Simulation summary

Q: What does MACE-MPA-0 (machine-learned potential) give for CsSnFBr2 (space group P2_1/m, no. 11) (under 3 GPa pressure)?
A: The volume per atom is 28.6 Å³ per atom.

Task: estimate the PBEsol result for BeZn3S4 (space group I-42m, no. 121).
Answer: volume per atom 17.8 Å³ per atom

Q: What does PET-MAD-S 1.6 (machine-learned potential) give for Ga2Te3 (space group I4_1md, no. 109) ((001) biaxial strain, ε = -1.5%)?
A: The volume per atom is 34.4 Å³ per atom.

Q: What does r2SCAN+D3(BJ) give for Li2LaAlO4 (space group I-42m, no. 121) ((110) biaxial strain, ε = +0.8%)?
A: The volume per atom is 11.2 Å³ per atom.